Simulation summary

At the SOGGA11 level, Vac_Si^0 (site 1 of 2) in Nb3WSi2C6 in P3m1 (simulation box of 36 atoms) shows a density of states N(E) averaged over approximately E_F ± 0.4 eV of 0.454 states/eV per atom.
At the GGA-PBEsol level, Fe_Rh in V6RhGa in Pm-3 (sublattice concentration 1/4) shows a density of states N(E) averaged over approximately E_F ± 0.4 eV of 1.061 states/eV per atom.
According to r2SCAN+rVV10, Mo_Ca in CaGa4O7 in C2/c (sublattice concentration 1/4) has a M_tot per cell of 3.96 μ_B and a largest local magnetic moment (spin contribution) of 2.523 μ_B.
According to HSE06+D3(BJ), Bi_Se (site 2 of 4) in TaMo4S6Se4 in Cm (sublattice concentration 1/8) has a density of states N(E) averaged over approximately E_F ± 0.4 eV of 0.173 states/eV per atom.
According to r²SCAN, Pb_Si in SrPt2CuSi2 in P-3m1 (sublattice concentration 1/8) has an energy of substitution of 1.31 eV.
According to r2SCAN+rVV10, Sc_Ni^0 in ScNi2Au in P4/mmm (32-atom supercell, referenced to the pure elements) has a formation enthalpy of 1.11 eV.
According to r²SCAN, LaScGa6 in P4/mmm has a density of states N(E) averaged over approximately E_F ± 0.4 eV of 0.415 states/eV per atom.
At the HSE12s level, the (100) surface plane of scandium orthoniobate (ScNbO4) in C2/m (12.3 Å thick film) shows an IP of 8.85 eV.
According to HSE, Cd_Ga in niobium gallium carbide MAX phase (sublattice concentration 1/8) has a density of states N(E) averaged over approximately E_F ± 0.4 eV of 0.322 states/eV per atom.
According to HSE, β-osmium tetraphosphide (001) (11.7 Å thick film) has a theoretical electronic band gap of 0.97 eV. When bulk OsP4 (h, triclinic, P-1) is measured, the band gap is 0.6 eV (powder, 450 to 500 K, thermal gap, twice the resistivity activation energy, resistivity vs temperature).
According to r2SCAN+SOC, Ba9LaAu4Bi2 in C2/m (middle one of the dopant pairs) (remark: doubtful: it includes the strain energy of another functional's geometry) has a pair binding energy (negative = bound) of 0.045 eV.
According to HSE, a neutral Mn-on-Ti antisite in InMnTiS3 in Cmcm (36-atom cell) (remark: not the ground state; doubtful) has a M_tot per cell of 29.22 μ_B and a largest local magnetic moment (spin contribution) of 4.477 μ_B.